According to SevenNet-0 (machine-learned potential), Sr2ZrPbO6 [P21/c] has an energy of formation of -2.51 eV per atom.

At the r2SCAN level, AgBiSiSe₄ [P1, triclinic] shows an energy of formation of -0.34 eV per atom.